Computed values

Q: What does Boltzmann equation in r²SCAN+U, with Te's mass set to 61 give for GaCrTeO6 [P4_2nm, no. 102] (temperature: 300, mass of: Te, mass: 61.0) (remark: without scattering by spins)?
A: The orientation-averaged phonon thermal conductivity at 300 K from the Boltzmann transport equation using r²SCAN+U and a modified mass for one element is 27.24 W/m-K, the phonon thermal conductivity κph in the best heat-conducting direction at 300 K with the mass of one atomic species altered (Boltzmann transport, r2SCAN with a Hubbard U correction) is 30.56 W/m-K, the minimum over directions of the lattice thermal conductivity κl at 300 K from r2SCAN+U Boltzmann transport with mass substitution on one element is 25.57 W/m-K, the ratio of highest to lowest directional lattice thermal conductivity at 300 K from the Boltzmann transport equation with r2SCAN+U and a modified atomic mass for one element is 1.20, the average isotopically pure lattice thermal conductivity at 300 K (BTE, r2SCAN+U, atomic mass of one element modified) is 27.78 W/m-K and the a-axis lattice thermal conductivity at 300 K (BTE, r2SCAN+U, atomic mass of one element modified) is 25.57 W/m-K.

Task: estimate the Boltzmann equation in r²SCAN+U, with Ru's mass set to 54.9 result for Ag2CuRuO4 [P2/m] (temperature: 300, mass of: Ru, mass: 54.9) (remark: without scattering by spins).
Answer: orientation-averaged phonon thermal conductivity at 300 K from the Boltzmann transport equation using r²SCAN+U and a modified mass for one element 5.15 W/m-K, phonon thermal conductivity κph in the best heat-conducting direction at 300 K with the mass of one atomic species altered (Boltzmann transport, r2SCAN with a Hubbard U correction) 6.53 W/m-K, minimum over directions of the lattice thermal conductivity κl at 300 K from r2SCAN+U Boltzmann transport with mass substitution on one element 3.65 W/m-K, ratio of highest to lowest directional lattice thermal conductivity at 300 K from the Boltzmann transport equation with r2SCAN+U and a modified atomic mass for one element 1.79, average isotopically pure lattice thermal conductivity at 300 K (BTE, r2SCAN+U, atomic mass of one element modified) 5.19 W/m-K and a-axis lattice thermal conductivity at 300 K (BTE, r2SCAN+U, atomic mass of one element modified) 3.96 W/m-K

Task: estimate the Boltzmann equation in r²SCAN+U, with O's mass set to 4 result for ceria (CeO2) [Fm-3m] (temperature: 300, mass of: O, mass: 4.0).
Answer: orientation-averaged phonon thermal conductivity at 300 K from the Boltzmann transport equation using r²SCAN+U and a modified mass for one element 25.63 W/m-K, phonon thermal conductivity κph in the best heat-conducting direction at 300 K with the mass of one atomic species altered (Boltzmann transport, r2SCAN with a Hubbard U correction) 25.63 W/m-K, minimum over directions of the lattice thermal conductivity κl at 300 K from r2SCAN+U Boltzmann transport with mass substitution on one element 25.63 W/m-K, ratio of highest to lowest directional lattice thermal conductivity at 300 K from the Boltzmann transport equation with r2SCAN+U and a modified atomic mass for one element 1.00, average isotopically pure lattice thermal conductivity at 300 K (BTE, r2SCAN+U, atomic mass of one element modified) 25.75 W/m-K and mean relative phonon linewidth at 300 K (BTE, r2SCAN+U, one element's mass changed) 1.61 %

Q: What does Boltzmann equation in r²SCAN+U, with Pd's mass set to 58.7 give for the palladium tantalum oxide Pd4Ta2O9 [P-3c1, no. 165] (temperature: 300, grain: 20, mass of: Pd, mass: 58.7) (remark: without scattering by spins)?
A: The orientation-averaged phonon thermal conductivity at 300 K from the Boltzmann transport equation using r²SCAN+U and a modified mass for one element is 6.12 W/m-K, the phonon thermal conductivity κph in the best heat-conducting direction at 300 K with the mass of one atomic species altered (Boltzmann transport, r2SCAN with a Hubbard U correction) is 6.33 W/m-K, the minimum over directions of the lattice thermal conductivity κl at 300 K from r2SCAN+U Boltzmann transport with mass substitution on one element is 5.72 W/m-K, the ratio of highest to lowest directional lattice thermal conductivity at 300 K from the Boltzmann transport equation with r2SCAN+U and a modified atomic mass for one element is 1.11, the average isotopically pure lattice thermal conductivity at 300 K (BTE, r2SCAN+U, atomic mass of one element modified) is 6.20 W/m-K and the a-axis lattice thermal conductivity at 300 K (BTE, r2SCAN+U, atomic mass of one element modified) is 6.33 W/m-K.